DFT results

We ran DFT-PBE on simple cubic bismuth (Pm-3m) and found that its electronic density of states near the Fermi level (within about 0.2 eV) is 0.593 states/eV per atom.
We ran DFT (LDA) on ordered Ga0.5Al0.5Sb (R3m) (-2% biaxial strain parallel to (0001)) and found that its lattice strain perpendicular to the (0001) planes is 1.130 %.